Calculated properties

Calculations on Ge_As (site 1 of 2) in As3Ga5Se3 (Pmm2) (1 of 12 replaced) with PBEsol (remark: doubtful: the moment doesn't fit the electron count, so bands are partly filled on this k-mesh) yield a calculated widest gap near the Fermi level of 0.420 eV and a calculated gap between filled and empty levels of 0.000 eV. Experimentally, undoped Ga2.5As1.5Se1.5 (alloy, sphalerite, F-43m) has a band gap of 1.6 eV (conductivity and Hall vs temperature).
With rev-vdW-DF2, we obtain for Pt2Te3 (R-3c) a density of states within about 0.4 eV of the Fermi level of 0.486 states/eV per atom.
Calculations on a neutral Ge vacancy (site 7 of 8) in Ge8SiC (Imm2) (50-atom cell) with r2SCAN yield a density of states within about 0.4 eV of the Fermi level of 0.095 states/eV per atom.
Calculations on neutral B_i in B3N6NaSr4 (Im-3m) (28 atoms/cell) with r2SCAN yield a calculated widest gap near the Fermi level of 1.277 eV and a calculated gap between filled and empty levels of 0.874 eV.
With HISS, we obtain for a sheet of Hf2TiS5Se (Cm) (1 layer) a calculated smallest direct gap of 1.743 eV.
With HSE06, we obtain for the (110) surface of CaNbRh2 (P4/mmm) (6.7 Å thin film) a calculated band gap of 0.00 eV.
Calculations on CN4NbW4 (P3m1) with OFR2 (remark: doubtful: it includes the strain energy of another functional's geometry) yield a formation energy of -0.47 eV per atom.
Calculations on Bi3Hf4Ni4Sb (Fmm2) with r2SCAN+D3(BJ) yield a volume of 21.4 Å³ per atom.
With HSEsol, we obtain for a neutral Sc-on-Pt antisite (site 1 of 3) in La2ScPt4Al3 (P-4m2) (30-atom cell) a density of states within about 0.4 eV of the Fermi level of 0.564 states/eV per atom.
With r2SCAN, we obtain for a neutral In vacancy (site 1 of 3) in Ca2CoIn8 (P4/mmm) (33-atom cell, from the pure elements) (remark: doubtful) a formation energy of 0.83 eV.
Calculations on InSe4Y8 (I4/m) with HSE06 yield a density of states within about 0.4 eV of the Fermi level of 0.484 states/eV per atom.
With WC, we obtain for the (001) surface of AgAlCu (P21/m) (8.2 Å thin film) a calculated band gap of 0.00 eV.
With r2SCAN+SOC, we obtain for Zn_Pd (site 1 of 4) in BiCa2Pd9 (P4/mmm) (1 of 18 replaced) a density of states within about 0.4 eV of the Fermi level of 0.553 states/eV per atom.
With r2SCAN, we obtain for Cd3MgSe4Te2Zn2 (Cm) a formation energy of -0.78 eV per atom.
With PET-OMAD-S (machine-learned potential), we obtain for Sn3Ge2 (Imm2) a shear modulus (Hill average) of 21.08 GPa, a Young's modulus (Hill average) of 54.92 GPa, a highest zone-centre vibration of the computed cell of 243.4 cm⁻¹, a Poisson's ratio (Hill average) of 0.303, a Vickers hardness (empirical estimate) of 3.183 GPa and a longitudinal speed of sound in a polycrystal of 3.638 km/s.
Calculations on Sb substituting for Sn (site 1 of 4) in Sn2Si3 (Cm) (1 in 12) with r2SCAN+SOC yield a density of states within about 0.4 eV of the Fermi level of 0.188 states/eV per atom.
With r2SCAN, we obtain for CuHfZn (P-62m) a calculated band gap of 0.00 eV.
With PET-OMat-S (machine-learned potential), we obtain for Co2FeRh (I-4m2) a shear modulus (Hill average) of 69.65 GPa, a Young's modulus (Hill average) of 178.8 GPa, an elastic constant C11 of 185.2 GPa, an elastic constant C12 of 116.5 GPa, an elastic constant C13 of 111.4 GPa and an elastic constant C33 of 189.7 GPa.
Calculations on the (100) surface of AsF5ORb2 (I4mm) (5.9 Å thin film) with PBEsol yield an electron affinity of 2.66 eV.
Calculations on neutral Vac_Hf in C4Hf3V (Pm-3m) (32 atoms/cell) with PBEsol yield a density of states within about 0.4 eV of the Fermi level of 0.254 states/eV per atom.
With PBEsol, we obtain for the (010) surface of BrHNa2O (P21/m) (7.4 Å thin film) a calculated band gap of 3.62 eV.
Calculations on the (110) surface of PtTi4Zn (P4/mmm) (8.8 Å thin film) with r2SCAN+SOC yield a surface energy of 2.05 J/m².
With r2SCAN, we obtain for the (010) surface of ZrTe2 (C2/m) (5.8 Å film) a density of states within about 0.2 eV of the Fermi level of 0.465 states/eV per atom.
With LAK, we obtain for Zr2Ru3NiSi2Ge (Amm2) a density of states within about 0.4 eV of the Fermi level of 0.543 states/eV per atom.
With r2SCAN, we obtain for Ag_Ru in AlCoCuRu (F-43m) (1 of 8 replaced) a density of states within about 0.4 eV of the Fermi level of 0.844 states/eV per atom, a spin polarisation near the Fermi level of -58.73 %, a net spin moment of the cell of 13.74 μB and a largest spin moment on one atom of 1.516 μB.
Calculations on neutral V_La (13-fold site) in GeLa3N (C2/m) (30-atom supercell, referenced to the pure elements) with PBEsol yield a formation energy of 0.89 eV.
Calculations on neutral In_Sb (next to 1 Al and 3 In) in Al2AsIn3Sb4 (C2) (30-atom supercell, referenced to the pure elements) with PET-OMAD-S (machine-learned potential) yield a formation energy of 1.62 eV.
Calculations on Pd5Zn (P-62m) with PET-MAD-S 1.6 (machine-learned potential) yield a lowest optical phonon at the zone centre (negative if imaginary) of 80.53 cm⁻¹.
With PET-OMAD-S (machine-learned potential), we obtain for the (110) surface of AgBaSe3Y (Cmcm) (8.1 Å thin film) a surface energy of 0.57 J/m².
Calculations on the (10-10) surface of ScZn6Zr2 (P6/mmm) (12.8 Å thin film) with r2SCAN+rVV10 yield a surface energy of 2.05 J/m².
Calculations on CoNiTi4 (Cmmm) with r2SCAN (remark: doubtful: a missing or small moment may come from starting with too little spin, or none) yield a volume of 14.3 Å³ per atom.
Calculations on SrFeO2Cl (C2/m) with r2SCAN (remark: not the ground state) yield a calculated band gap of 0.86 eV.